r²SCAN+rVV10 predicts that GaN (wurtzite), Be content 16.7% and Hf content 16.7% of cation sites (fully relaxed, single Ga₃₂Be₈Hf₈N₄₈ SQS) has a mean Born effective charge of N (perpendicular to c) of -2.69 e and a mean Born effective charge of N (along c) of -2.90 e.